First-principles data

When BC8 Sn is calculated with DFT (LDA), the volumetric mass density is 6.523 g/cm³, the average nearest-neighbour interatomic distance is 2.814 Å, the lattice parameter a is 7.849 Å and the ⟨dNN⟩ (Sn site, 4-fold coordination) is 2.815 Å. When Sn (I41/amd) is measured, the density is 7304 kg/m³ (293 K).

When W3VSe6Te2 (P3m1) is calculated with PBE+D3(BJ), the volumetric mass density is 8.875 g/cm³, the average nearest-neighbour interatomic distance is 2.557 Å, the lattice parameter a is 3.339 Å, the unit-cell parameter c is 25.80 Å and the ⟨dNN⟩ (V site, 6-fold coordination) is 2.492 Å.